Calculated properties

CaTi2O4-type magnesium aluminum oxide, magnesium-site lead (PbMg), 1 out of 6 by HSE => calculated largest spacing between adjacent energy levels near the Fermi level 4.495 eV, calculated energy separation between the highest filled and lowest empty states 4.495 eV
Ca2Au6Sb, (10-10) film, about 11 Å thick (on the ordered crystal's own axes), with Pt for the outermost Au by GGA-PBEsol => electronic DOS in a window of about ±0.2 eV centered on the Fermi energy 0.371 states/eV per atom
Pt1 Sn1 Te1 (Pca2_1, orthorhombic), (1 0 0)-oriented surface, d_slab = 13.0 Å by HSE (remark: doubtful: it includes the strain energy of another functional's geometry) => surface energy per unit area 0.87 J/m²
As4 Mo1 V1 (Cm, monoclinic), arsenic-site phosphorus (P_As) (next to 3 As, 2 Mo and 1 V), 1 out of 24 by GGA-PBEsol => energy of substitution -0.41 eV
Pd2 Sc1 Zn3 (P6/mmm, hexagonal) by r2SCAN+SOC => formation energy per atom -0.59 eV atom⁻¹
Cd5 O6 Zn1 (C2/m, monoclinic), (0 1 0)-oriented surface, d_slab = 4.9 Å by HISS => electron affinity 4.57 eV
F5 Na1 O1 Rb2 Zr1 (I4mm, tetragonal) by r²SCAN (remark: doubtful) => me* 6.04 m₀
N4 Ta2 Zn1 (Fd-3m, cubic), neutral tantalum-site vacancy (VTa), 28-atom host supercell by PBE0 (remark: doubtful: the moment doesn't fit the electron count, so bands are partly filled on this k-mesh) => calculated largest spacing between adjacent energy levels near the Fermi level 0.217 eV, calculated energy separation between the highest filled and lowest empty states 0.000 eV, total spin moment per cell 2.25 Bohr magnetons, maximum local spin moment 0.487 Bohr magnetons